DFT results

tetragonal Pd4P (I41/a, #88) by HSE06 -> DOS within ~0.2 eV of E_F 0.310 states/eV per atom
orthorhombic RuCo2Ni3Al6 (Pmm2, #25), copper-on-nickel substitution (next to 8 Al, 5 Ni and 1 Ru), substitution level 1/6 by HSE06 -> DOS within ~0.4 eV of E_F 0.233 states/eV per atom, spin polarization near the Fermi level 9.31 %, total magnetization of the cell 3.969 μ_B, largest atomic spin magnetic moment 1.338 μ_B
orthorhombic Hg3STe2 (Cmc21, #36) by r2SCAN -> a-axis length 13.49 Å, lattice parameter b 7.740 Å, c lattice constant 7.369 Å, calculated density 7.676 g/cm³, mean nearest-neighbour (NN) spacing 2.664 Å, shortest interatomic distance d_min 2.576 Å
tetragonal YSc4Ir5 (P4/mmm, #123), neutral yttrium-on-scandium antisite (8-fold site), supercell size: 40 atoms, reference: pure elements by PBEsol -> formation energy E_f 0.82 eV
monoclinic Ti2Ta2C3(001) surface (C2/m, #12), t_film = 5.2 Å by PET-OMAD-S (machine-learned potential) -> surface energy per unit area 2.24 J m⁻²
Mg4Sc3Ag (P4/mmm), (110) surface, 4.9 Å film by r²SCAN+SOC -> DOS within ~0.2 eV of E_F 1.259 states/eV per atom
trigonal W2Mo4C5Si (P3m1, #156) by TASK -> DOS within ~0.4 eV of E_F 0.305 states/eV per atom
monoclinic Rb2Cd2OSe2(010) surface (C2/m, #12), t_film = 8.5 Å by HSE06 -> EA 2.60 eV
trigonal Ga3AlPSb3 (P3m1, #156) by PBEsol -> enthalpy of formation -0.16 eV per atom
Ni3Fe (P63/mmc), (0001) surface, 8.0 Å film by r²SCAN+rVV10 -> DOS within ~0.2 eV of E_F 0.655 states/eV per atom, spin polarization near the Fermi level -56.76 %, largest atomic spin magnetic moment 3.244 μ_B
MgCd6HgTe8 (P1), neutral Cd vacancy (site 2 of 6), 32-atom cell, from the pure elements by optB86b-vdW (remark: doubtful: it includes the strain energy of another functional's geometry) -> formation energy E_f 2.37 eV
AuAg4In (Cmmm), (100) surface, 4.1 Å film by r²SCAN+SOC (remark: doubtful: the k-mesh, or the interpolation on it, may be too coarse) -> electron work function 4.22 eV
AgCu2 (I4/mmm), (101) surface, 10.6 Å film by r²SCAN+SOC -> electron work function 4.39 eV
trigonal AcAuAsH (P3m1, #156), neutral actinium vacancy, supercell size: 32 atoms, reference: pure elements by PBEsol -> formation energy E_f 5.06 eV
monoclinic barium tungstate (BaWO4) (C2/c, #15), silicon-on-oxygen substitution, substitution level 1/16 by r²SCAN+rVV10 -> ΔE_sub 7.64 eV
orthorhombic HfW2RuO8 (Cmm2, #35) by PBEsol (remark: without LO-TO splitting) -> highest phonon wavenumber at q = 0 (without LO–TO splitting) 819 cm-1
trigonal NaGeBiTe3(11-20) surface (P3m1, #156), t_film = 10.8 Å by HSE06 -> calculated direct band gap 1.220 eV
orthorhombic BaZn2Al5(010) surface (Immm, #71), t_film = 11.0 Å by r2SCAN -> mean nearest-neighbour (NN) spacing 2.667 Å, distance between the top and bottom atomic planes of the slab 9.982 Å, shortest interatomic distance d_min 2.482 Å
orthorhombic Ti3Mo13 (Amm2, #38), niobium-on-molybdenum substitution (site 6 of 7), substitution level 1/26 by r²SCAN+D3(BJ)-ATM -> DOS within ~0.4 eV of E_F 0.619 states/eV per atom
tetragonal TiMnCu4Ga2 (P4/mmm, #123), tungsten-on-titanium substitution, substitution level 1/4 by PBEsol -> ΔE_sub 2.29 eV
orthorhombic CdHgSSe (Pmn21, #31) by TPSS (remark: doubtful: it includes the strain energy of another functional's geometry) -> enthalpy of formation -0.35 eV per atom
CaCo2P2 (P4/nmm), (100) surface, 3.8 Å film by r2SCAN (remark: doubtful) -> surface energy per unit area 1.06 J m⁻²
rhombohedral manganese disulfide (MnS2) (R-3m, #166), ultrathin sheet, 3 monolayers by HSE06 -> largest atomic spin magnetic moment 3.350 μ_B
RbLiCdS2 (C2/m), (010) surface, 4.2 Å film by HSE06 -> calculated direct band gap 3.352 eV